Calculated properties

Crystal & Symmetry & Theory & Remark & ΔEf [eV/atom] \\
\hline
MnCuGa & P6_3/mmc & PET-OMat-S (machine-learned potential) & - & -0.1 \\
In6SbAs5 & Cm & DFT (r2SCAN) & - & -0.2 \\
LiFeCl4 & I-4 & hybrid DFT (HSE06) & doubtful: it relaxed to a cell whose proportions differ from the given one's by over 8% & -1.4 \\
Sn2SSe & I4_1/amd & hybrid DFT (HSE06) & - & -0.4 \\
Si2Se3S & C2 & DFT (r2SCAN) & - & -0.6 \\
Ca2AuAs & Fm-3m & DFT (r2SCAN) & - & -1.1 \\
Ba2BiNbO6 & C2/m & hybrid DFT (HSE06) & doubtful: it includes the strain energy of another functional's geometry & -2.6 \\
Mg4SSe2Te & R3m & PET-OMat-S (machine-learned potential) & - & -1.2 \\
CoGe2 & I4/mcm & mBEEF & doubtful: it includes the strain energy of another functional's geometry & -0.1 \\
Sn6STe5 & P-3m1 & DFT-PBEsol & - & -0.3 \\
SrY2O4 & Fd-3m & BLYP & doubtful: it includes the strain energy of another functional's geometry & -3.6 \\
Zr2Si3C5 & Imm2 & DFT (r2SCAN) & - & -0.2 \\
Sn2SSe3 & P-1 & MS1 & doubtful: it includes the strain energy of another functional's geometry & -0.3 \\
Y4Si3GeO14 & Pm & DFT (r2SCAN) & - & -3.3 \\
Na3LiO2 & P-4m2 & SevenNet-l3i5+D3(BJ) (machine-learned potential) & - & -1.4 \\
K2NaI2Br & Immm & DFT-PBEsol & - & -1.6 \\
BaNiGa2 & R-3m & PET-OMat-S (machine-learned potential) & - & -0.4 \\
LiCuGa2Se2S2 & C2 & DFT-PBEsol & - & -0.7 \\
Sn2SiS2Se4 & P3m1 & r2SCAN+D3(BJ) & - & -0.4 \\
MgScIrSi & F-43m & MS0 & - & -0.5 \\
MoAl2 & P4/mmm & MACE-MPA-0 (machine-learned potential) & - & -0.1 \\
Ta2MnVPt4 & Cmmm & AM05 & doubtful: it includes the strain energy of another functional's geometry & -0.6 \\
AgCdInSe3 & Cm & DFT (r2SCAN) & - & -0.6 \\
Li2YScSe2S2 & P2/m & BLYP & - & -1.8 \\
RuPtAgAl3 & Amm2 & PET-MAD-S 1.6 (machine-learned potential) & - & -0.5 \\
Ga2AlInP4 & Amm2 & hybrid DFT (HSE06) & - & -0.5 \\
Rb2TeSOF4 & Cm & WC & doubtful: it includes the strain energy of another functional's geometry & -1.9 \\
Zr3C2 & R-3m & TM & - & -0.8 \\
Hf4Al2CN & P-3m1 & r2SCAN+rVV10 & doubtful: it includes the strain energy of another functional's geometry & -1.0 \\
CdP2O6 & P-31m & DFT-PBEsol & - & -1.9 \\
CaLaZnSbO6 & Cm & DFT (r2SCAN) & - & -2.5 \\
Mg2ZnO3 & C2/c & DFT (r2SCAN) & - & -2.5 \\